Simulation summary

LiTaO3 in R-3c, gap: G0W0 by the Bethe-Salpeter equation (on r2SCAN's bands) → lowest singlet exciton binding energy from the Bethe–Salpeter equation 0.475 eV, splitting between the lowest singlet and the lowest bright exciton 111 meV, E(first non-dark singlet) − E(S1) 111 meV, total oscillator strength per unit volume of the lowest-energy bright exciton 0.77 per nm³, oscillator strength of the first bright exciton along its strongest polarization direction 1.2 per nm³, energy of the lowest singlet exciton relative to the lowest triplet 65.0 meV
Rb3Ba4AgHf2Zr2Nb4O24 in Cmm2 by r2SCAN → magnetic moment per atom 0.00 Bohr magnetons per atom
Ti2Sn6Ge2O5 in P21, gap: HSE06, wavelength: 365, period: 100, width: 30, height: 150 by r2SCAN, with independent particles → thin-film refractive index (n) at λ = 365 nm 3.21, optical constant k of the film at 365 nm 2.41
Ra6IrPt2 in C2/m by r2SCAN → modulus of rigidity (G) 6 GPa, modulus of elasticity 16 GPa
GeSbTe3 in R3m by r2SCAN+D4 → atomic volume 30.3 Å³/atom
Na3Au5S4 in Ccce, (001) surface by r2SCAN → E_surf 0.38 J/m^2
HgZn3BeSe5 in P1 by r2SCAN+rVV10 → calculated electronic band gap 1.61 eV
MgCo2S4 in Fd-3m by r2SCAN → enthalpy of formation -0.78 eV/atom
Tb3Au5Zn6 in Immm, (011) surface by r2SCAN → E_surf 1.13 J/m^2
GeS in Cmcm by r2SCAN+rVV10 → bulk modulus K 29 GPa [lab value: GeS (alpha-SnS type, Pnma): bulk modulus 40.7 GPa]
1T'''-MoS2 in P31m by HSE06 → calculated electronic band gap 0.98 eV
TeO2 in Pca21 by the Bethe-Salpeter equation (on r2SCAN's bands) → lowest singlet exciton binding energy from the Bethe–Salpeter equation 0.405 eV, splitting between the lowest singlet and the lowest bright exciton 0.000 meV, E(first non-dark singlet) − E(S1) 0.000 meV, total oscillator strength per unit volume of the lowest-energy bright exciton 1.91 per nm³, oscillator strength of the first bright exciton along its strongest polarization direction 5.7 per nm³, energy of the lowest singlet exciton relative to the lowest triplet 159.2 meV
Ti4P3S in P63/mmc by r2SCAN → atomic volume 15.5 Å³/atom
LiCuAs in F-43m by PBEsol → ρ 5.44 g/cm^3, electronic density of states at the Fermi level N(EF) 0.39 per eV per atom
Fe5O8 in P4332, transition: Curie by r2SCAN linear response → MFA Curie temperature from linear-response Jij 1413 K, linear-response Curie–Weiss temperature ΘCW -1310 K, spin wave stiffness coefficient calculated by the linear-response method 1763 meV Å²
Cs2Ba2Mg7Ga4F24 in Fd-3m by r2SCAN → enthalpy of formation -3.33 eV/atom
KBa2SrPOTe in Imm2 by r2SCAN+rVV10 → atomic volume 32.2 Å³/atom
TlCu3S2 in P-3m1 by r2SCAN → modulus of rigidity (G) 11 GPa, modulus of elasticity 29 GPa
RuSb2O6 in P42/mnm by r2SCAN → atomic volume 11.7 Å³/atom
Ag2HgGeS4 in I-42m by HSE06 → calculated minimum vertical gap between the valence and conduction bands 1.23 eV
CsTi3Bi5 in P6/mmm by r2SCAN+rVV10 → enthalpy of formation -0.39 eV/atom
KBaCeSbO6 in F-43m by r2SCAN → magnetic moment per atom 0.00 Bohr magnetons per atom
NdYO2(O2) in Cm, temperature: 300 by r2SCAN → c-axis lattice thermal conductivity at 300 K from the Boltzmann transport equation with r2SCAN 8.71 W/m-K
NiSnSe in P213 by HSE06 with spin-orbit coupling → HSE06 energy gap without minus with spin-orbit interaction 0.00 eV
Cs3CdGaS4 in P212121 by HSE06 → atomic volume 35.1 Å³/atom
W4FeB4 in Amm2 by r2SCAN → max. atomic moment 1.56 μB, Js 0.00 T, abs(P(EF)) 0.00 %, FM stabilisation energy against the most favourable competing order -8 meV per magnetic atom
MgHgSi in F-43m by r2SCAN → modulus of rigidity (G) 28 GPa, modulus of elasticity 73 GPa
SrZn5 in P6/mmm by r2SCAN → modulus of rigidity (G) 37 GPa, modulus of elasticity 92 GPa
SbI2 in Fd-3m, start: r²SCAN by G0W0 from r2SCAN → quasiparticle renormalization factor Z at EF from G₀W₀ on top of r²SCAN 0.60, G0W0 band narrowing at the Fermi level (r2SCAN starting point) 1 %, G0W0 occupied bandwidth (r2SCAN starting point) 0.71 eV
Mg4SbBr5 in I41/amd by r2SCAN+rVV10 → enthalpy of formation -1.31 eV/atom
Ba2ReO5 in Pnma by r2SCAN → modulus of rigidity (G) 43 GPa, modulus of elasticity 111 GPa
NaY2Hf4C2N5 in R-3m by PBEsol → bulk modulus K 164 GPa